| Compound | Space group | Case | Theory | Remark | Result |
|---|---|---|---|---|---|
| InGaZnO4 (amorphous, low density, 5.53 g/cm³) | - | O atom (bonded to 1 In and 2 Ga at 1.82 to 2.21 Å), quenched structure 7, no defects | DFT (r2SCAN) | such values missed their lab check; a learned potential made the glass | C_Q(¹⁷O) 5.50 MHz; electric field gradient asymmetry parameter 0.36 |
| AlHBr2 on the Al-terminated (110) surface of Al3Ti | - | - | RPBE//rev-vdW-DF2 | the same calculation in rev-vdW-DF2 missed its lab check on binding energies | harmonic Gibbs free energy of adsorption at 10 Pa and 200 °C -0.06 eV; harmonic Gibbs free energy of adsorption at 10 Pa and 300 °C 0.21 eV; harmonic Gibbs free energy of adsorption at 10 Pa and 400 °C 0.47 eV |
| the reaction RhO(Me-amd)* → RhO* + Me-amd* on Rh(111) | - | Me-amd: N,N'-dimethylacetamidinate | rev-vdW-DF2 | this method puts whole depositions too far uphill | reaction energy relative to isolated adsorbed species, without coadsorbate interactions 0.50 eV |
| polar orthorhombic (Pca21) ZrO2 with Al on 3.12% of the cation sites, Y on 3.12% of the cation sites and compensating vacancies on 1.56% of the O sites | - | stress-free, one quasi-random Zr30AlYO63 cell | DFT-PBEsol | not checked against measurements | lattice constant a 5.260 Å; lattice parameter b 5.059 Å; c-axis lattice constant 5.088 Å |
| [Co(C6H5O2)(H2O)4]⁺ in aqueous solution | - | octahedral, quartet, ligand bound by 1 phenolic O and 1 phenolic OH, protonated at coordinated phenolic O; ligand, in any protonation state: catecholate | B3LYP-D4/C-PCM with no outer waters | - | max. harmonic vib. freq. 3830 cm⁻¹ |
| baddeleyite-type hafnium oxide | - | Al-vacancy pair (Al(Hf)–V(O)), most stable configuration of each charge state | DD-r2SCAN | not checked against measurements | (+/0) level relative to the valence band maximum 4.70 eV; shift per unit pressure of the (+1/0) defect level measured from the valence band edge, ET − EV 8 meV/GPa; pressure coefficient of the (+1/0) transition level relative to the conduction band, as depth below the CBM 0 meV/GPa |
| interstitial H atom near the interface of a SiO2 layer on Si(110) | - | Δz = 7.7 Å into Si from interface 1, 2 Si bonded in the +1 state, 1 Si in the -1 state | hybrid DFT (HSE06) | one site in one model; a metastable level; this method missed its lab check | defect level (+1/0) above EV of silicon 0.96 eV; (+1/0) charge transition level below the CBM of Si 0.16 eV; +1/0 trap level above the valence band edge of amorphous SiO2 4.52 eV; trap level (+1/0) below EC of a-SiO2 2.96 eV; defect level (0/-1) above EV of silicon 0.61 eV; (0/-1) charge transition level below the CBM of Si 0.52 eV |
| clean AlN(10-10) surface | - | C atom (in C5H7O2; bonded to H and 2 C) of reacted acetylacetone (enol) (split into C5H7O2 (on Al and N) and H (on N)), coverage = 1.08/nm2 | PBEsol ΔSCF on r2SCAN+rVV10 geometries | its lab check passed, but had no case like this; other products may be lower | BE(C 1s) relative to E_vac of the surface prior to adsorption (single-line experimental calibration) 288.28 eV |
| Si–Ni pair (neutral atoms, isolated) | - | lowest electronic state found, head-on collision, vs. center-of-mass energy | scalar-relativistic LDA | not checked against measurements | internuclear separation at closest approach for E = 1000 eV 0.456 Å; internuclear separation at closest approach for E = 3000 eV 0.3035 Å |
| clean Cu(110) surface after uptake of 5.6 H atoms/nm² | - | reaction H(g) → H(surface), cell area 0.72 nm² | rev-vdW-DF2//r2SCAN+rVV10 | r2SCAN+rVV10 missed its lab check | avg. reaction energy, zero to current coverage -2.59 eV |
| free-standing (011) slab of polar orthorhombic (Pca21) ZrO2 with 8 cation layers | - | polar axis along c, 2 H2O adsorbed on each surface and 1 H⁺ transferred from the positive to the negative surface per 38 Å² cell | r2SCAN+rVV10 | not checked against measurements | mean metal–H2O distance for H2O bonded to 1 metal atom at the negative polar face 2.33 Å; average Bader charge qB of H2O attached to 1 cation on the negatively polarised face 0.02 e |
| bare TiN(100) | - | C atom (bonded to 3 F and C; one of 2 alike) of intact adsorbed hexafluoroacetylacetone (enol), coverage 0.86 per nm² | PBEsol ΔSCF on r2SCAN+rVV10 geometries | not checked against measurements; at best metastable, as a reacted form is lower | core-level C 1s binding-energy shift (relative to C bonded to 3 F and C in gaseous Hhfac, 1.34, 1.34, 1.34 and 1.52 Å from its heavy neighbours, after adding the adsorbate-free surface's work function) -4.14 eV |
| α-cristobalite SiO2(101) with 4.9 single silanols per nm² | - | band of the Si-O stretch of OH bonded to Si (mixed with the motion of the slab's own bonds; the higher in wavenumber of 2 such; one mode per cell) at the reacting site after the step O-H* + Hf(MeCp)2Me(OMe) → O-Hf(MeCp)2(OMe)* + CH4, 1.6 nm² cell | rev-vdW-DF2 | not checked against measurements; the product may have lower forms | surface-normal component of the infrared intensity per cell 8.1 km/mol |
| S at the coincidence interface of Mo(001) with TiN(001) | - | substituting on the most compressed Mo site, one solute atom per 0.79 nm², matched at 8:9 surface cells, rotated by 45°, TiN strained by -0.7% and -0.7% | DFT (r2SCAN) | not checked against measurements; an idealized interface, with no sites tried inside the TiN | energy change on moving the solute from a substitutional site in bulk Mo to the segregation site -2.13 eV |
| Pt3Bi2S2 | I213 | r2SCAN structure | LAK + Boltzmann transport with a constant mean free path | the same calculation in r2SCAN missed its lab check | ordinary low-field Hall coefficient RH at 295 K (negative for electrons) 1.35 ×10⁻¹⁰ m³/C |
| gaseous NF2Br | - | name: bromodifluoroamine | ωB97M-V//ωB97X-D3(BJ) | not checked against measurements; spin-contaminated; not a one-electron transition, so may not be a spectrum's first strong band | VDE (fragmented anion, loosely held together) 3.31 eV |
| surface-bound CN on the (0001) facet of cobalt | - | A = 0.85 nm² | rev-vdW-DF2 | - | work function at a coverage of 1.2 per nm² 5.33 eV; mean atoms-in-molecules (Bader) net charge per adsorbate at 1.2 per square nanometre -0.94 e; work function at a coverage of 2.4 per nm² 5.41 eV; mean atoms-in-molecules (Bader) net charge per adsorbate at 2.4 per square nanometre -0.92 e; work function at a coverage of 3.5 per nm² 5.61 eV; mean atoms-in-molecules (Bader) net charge per adsorbate at 3.5 per square nanometre -0.92 e |
| gaseous RhBr(CO)⁺ | - | doublet, cation of: bromo(carbonyl)rhodium | ωB97X-D3(BJ) | - | Rh–Br separation 2.309 Å; Rh–C separation 1.879 Å; Br–Rh–C valence angle 88 deg |
| gas-phase reaction WCl5 + Si(NH2)4 → W(NH2)Cl4 + SiCl(NH2)3 | - | second reactant: a molecular model of an amino group; surface modeled: silicon nitride | PBE0-D3(BJ)//ωB97X-D3(BJ) | not checked against measurements; another of the model's groups binds in the highest saddle, which may lie too low; strong spin-orbit coupling is left out | activation enthalpy ΔH‡ at 298 K for the doublet pathway from isolated reactants -27.0 kJ/mol |
| wurtzite AlN with O on 6.25% of the anion sites and compensating vacancies on 2.08% of the cation sites | - | stress-free, Al47N45O3 cell | DFT-PBEsol | not checked against measurements | lattice constant a 3.114 Å; c-axis lattice constant 4.972 Å |
| Si-substituted Pca2₁ HfO2, 6.25% of cation sites | - | (001) film, -2% biaxial strain, Hf30Si2O64 SQS cell, homogeneous polarization switching via the tetragonal phase | HSE06 on r2SCAN+rVV10 geometries | the tetragonal structure is distorted | calculated band gap Eg (at the transition state) 6.01 eV |
| N_O defect in a-In-Zn-O (In/Zn = 1/2) | - | n-type limit (EF at the CBM), ½N2 and ½O2 reservoirs, O site with pre-defect bonds to In of 2.11, 2.13, 2.26 and 2.32 Å | DFT (r2SCAN) | a learned potential made the glass; not checked against measurements, and a related check on crystals missed; one site in one model; includes a lasting rearrangement of the glass | E_f (q = +1) 4.95 eV |
| amorphous In-Ga-Zn oxide (In:Ga:Zn = 2:3:1) | - | O atom (bonded to 3 Ga at 1.83 to 1.96 Å), defect-free, quenched sample 2 | DFT (r2SCAN) | such values missed their lab check; a learned potential made the glass | C_Q(¹⁷O) 5.23 MHz; electric field gradient asymmetry parameter 0.30 |
| the gas-phase ion-pair formation e⁻ + BMe(OiPr) → B(OiPr)⁺ + CH3⁻ + e⁻ | - | - | ωB97M-V//ωB97X-D3(BJ) | not checked against measurements | thermodynamic threshold energy at 0 K 10.86 eV |
| the reaction Ru(CH3C(CH)C(CH2)CH3)* → Ru* + CH3C(CH)C(CH2)CH3* on Ru(10-11) | - | - | harmonic transition-state theory on optB88-vdW//rev-vdW-DF2 | the same calculation in rev-vdW-DF2 missed its lab check on barriers | base-10 logarithm of the forward reaction rate constant in s⁻¹ at 200 °C 8.4; base-10 logarithm of the forward reaction rate constant in s⁻¹ at 300 °C 9.1; base-10 logarithm of the forward reaction rate constant in s⁻¹ at 400 °C 9.6; log10 of the reverse rate constant in s⁻¹ at 300 °C, per site at unit coverages 7.1 |
| In-Ga-Zn oxide (amorphous, 1:1:2 metal atomic ratio) | - | O atom (neighbours Ga at 1.80 Å (which has 3 O), Zn at 1.94 Å (4 O), Zn at 1.96 Å (4 O); 3.21 Å from the defect) at an O vacancy (charge +1; the missing O was bonded to 1 In, 1 Ga and 2 Zn; nearest metals Zn at 1.8 Å, Ga at 1.9 Å, In at 2.2 Å, Zn at 2.4 Å and In at 3.4 Å) | HSE06 on r2SCAN geometries | not checked against measurements; a learned potential made the glass; it may ionize in a larger cell; this form is never the stable one in HSE06 | ¹⁷O isotropic hyperfine coupling constant -25.3 MHz; smallest-magnitude principal component of the oxygen-17 hyperfine interaction -12.1 MHz; ¹⁷O HFC tensor principal value of intermediate magnitude -12.3 MHz; largest-magnitude principal value of the ¹⁷O hyperfine tensor -51.4 MHz |
| gaseous Rh(allyl)(CO)3⁻ | - | doublet, rearranged, anion of: (allyl)tricarbonylrhodium | ωB97X-D3(BJ) | - | Hirshfeld partial charge on rhodium 0.14 e; Hirshfeld spin density on Rh 0.28 |
| bare Mo(110) slab | - | surface Mo atom (bonded to 10 Mo, and to 2 C of the adsorbate; level with the adsorbate-free surface's top heavy atom; one of 2 alike) beside intact adsorbed 3-hexyne, coverage = 0.89/nm2 | r2SCAN ΔSCF on r2SCAN+rVV10 geometries | its lab check passed, but had no case like this | Mo 3d5/2 XPS peak position on a Fermi-referenced binding-energy scale calibrated with one measured line 227.85 eV; Mo 3d5/2 CLS relative to the substrate component -0.04 eV; initial-state contribution to the Mo 3d5/2 core-level shift relative to the substrate peak 0.09 eV; final-state relaxation term in BE(Mo 3d5/2) − BE(substrate Mo 3d5/2) -0.13 eV |
| intralayer interstitial Mn in free-standing monolayer WSe2 (2H phase) | - | - | hybrid DFT (HSE06) | the same atoms are lower as another defect; not checked against measurements | binding energy of the free neutral atom to the sheet (positive if bound) -1.62 eV |
| single Ir atom on free-standing monolayer 1H-MoSe2 with a V_MoSe6 vacancy complex (one Mo and its six Se neighbours missing) | - | - | r2SCAN+rVV10 | not checked against measurements; the empty opening is metastable; the atom falls into the opening, which then holds it; a hop in from further out wasn't calculated; leaving the opening costs more | out-of-plane migration barrier through the layer from the landing site 0.00 eV |
| model native oxide of Cu: Cu2O(100), bridging OH coverage 5.6 per nm² | - | reaction [C6H6N]* + Hf(NMe2)4 → NMe2* + [C6H6N]Hf(NMe2)3 (Hf(NMe2)4 = tetrakis(dimethylamido)hafnium) at a full inhibitor layer of aniline (bound by aniline + OH* → C6H6N* + H2O; 4.2 per nm²), less one molecule per cell,, A = 1.43 nm², P = 10 Pa | transition-state theory on HSE06-D3(BJ)//r2SCAN+rVV10 | not checked against measurements; a higher saddle may lie on the way; an unconfirmed saddle; with estimated vibrations | log10 of the rate constant from the adsorbed state in s⁻¹ at 250 °C -19.2 |
| CHNH2* dissociation to CNH2* + H* at the (110) surface of tungsten | - | - | rev-vdW-DF2 | this method missed its lab check | intrinsic activation energy of the surface step, from the adsorbed reactant 0.29 eV |